compound, symmetry, system, functional, remark, result
monatomic iodine adsorbed on the Si-terminated (112) facet of tetragonal-phase WSi₂ after adsorption of 6.4 bromine atoms per square nanometer, -, 1.24 nm² surface supercell, optB88-vdW//rev-vdW-DF2, "the same calculation in rev-vdW-DF2 missed its lab check on clean surfaces; the surface itself rearranges; the layer rearranges into a higher form than its reference, and a lower one may exist; the layer has a lower arrangement that the search missed", adsorption energy (negative if bound) -2.13 eV; change in adsorption energy from the clean surface (positive if weaker) 0.62 eV
"Ge(100)-(2×1), with one SH and one H on each dimer, and every SH on the same side of the row", -, "etch step (*Ge)2(*GeH)Ge(SH) + H2O(g) + H2O(g) → (*Ge)(*GeH)Ge(OH)(SH) + *GeH + H2O(g) (H2O breaking the Ge-Ge back bond, with a second H2O as the proton's relay), at a site where one Ge atom starts bonded to S at 2.26, Ge at 2.45, Ge at 2.46, Ge at 2.50 Å, 1.28 nm² cell", r²SCAN+rVV10, not checked against measurements, "co-adsorption energy of both molecules before reaction (negative if bound) -1.02 eV; reaction energy (from the separated reactants to the separated products) 0.68 eV; reaction energy (from the separated reactants to the separated products, at the best site found) 0.49 eV; reaction energy (from the separated reactants to the adsorbed products, before desorption) 0.11 eV"
Au, #225, "free-standing (111) slab, 0.71 nm thick,, 3 atomic planes, ordered array of 6.8 F adatoms per nm² on the upper surface", PBEsol on rescaled r²SCAN geometries, not checked against measurements, "adsorption energy per F atom (against ½ F2, negative if bound, without zero-point energy) -1.61 eV"
HfSiO₄, #141, "complex of a N dopant on an O site and an interstitial H atom (N_O–Hᵢ), charge +2, atom: O with 1 N at 1.51 Å, 1 Si at 1.75 Å and 2 Hf at 2.42 to 2.43 Å, 1.5 Å from the defect", PBEsol ΔSCF on r²SCAN geometries, such values missed their lab check, core-level O 1s binding-energy shift (relative to the perfect crystal) 3.27 eV
amorphous In-Ga-Zn-O (In:Ga:Zn = 3:2:1), -, "O atom (bonded to 3 In and 1 Ga; 2.90 Å from the defect) at interstitial H (charge -1; as H on metal; nearest metals In at 1.8 Å, Ga at 1.9 Å, Ga at 2.3 Å, In at 2.6 Å and Ga at 3.7 Å)", HSE06 on r²SCAN geometries, such values missed their lab check; a learned potential made the glass; usually not the lowest form at this charge; includes a lasting rearrangement of the glass, quadrupole coupling C_Q of ¹⁷O 3.31 MHz
wurtzite ZnO with Na on 16.7% of the cation sites and Y on 16.7% of the cation sites, -, "stress-free, one quasi-random Zn32Na8Y8O48 cell, lowest unconstrained path found for polarization reversal in 48 formula units", r2SCAN, not checked against measurements, switching barrier 21.1 meV per formula unit
"amorphous Si2N2O with 1.7 NH2, 3.4 OH and 3.4 NH per nm²", -, "reaction NH2* + H2O → OH* + NH3 (surface group's replacement), 1.18 nm² surface cell", HSE06-D3(BJ)//r²SCAN+rVV10, not checked against measurements; its edge-sharing tetrahedra may be unusually reactive; one patch of a glass that a learned potential made, activation barrier (from the adsorbed state) 1.32 eV; transition-state energy (relative to the separated reactants) 0.45 eV; reverse barrier (from the adsorbed products) 0.85 eV
bilayer of α-In2Se3-type Al2Te3 (fourfold side down) in AbBcA AcCbA stacking, -, "stacking listed bottom to top, anions in uppercase", HSE06-D3(BJ) on r²SCAN+rVV10 geometries, "not checked against measurements; rough, as the gap is nearly or fully closed; sensitive to the layer spacing, which this method didn't relax", energy relative to AbBcA BaAcB stacking 147.13 meV per unit cell